{"formula": "ordered Al0.5Ga0.5Se", "sg": "Cm, #8", "xc": "PET-OMAD-S+D3(BJ) (machine-learned potential)", "remark": "without LO-TO splitting", "top zone-centre optical mode [cm⁻¹]": 396}